bond breaking in a free TaF molecule to give neutral Ta and F atoms by B2GP-PLYP-D3(BJ)//ωB97X-D3(BJ) (remark: not checked against measurements; includes a large, rough spin-orbit shift; spin-contaminated; an atom's spin-orbit lowering may be too small) → bond dissociation energy at 0 K 5.87 eV
gas-phase dissociation Zr(NMe2)(OH)2 → Zr(NMe2)(OH) + OH by ωB97M-V//ωB97X-D3(BJ) (remark: not checked against measurements; a ground state's spin is unsure; spin-contaminated) → bond dissociation energy at 0 K 5.69 eV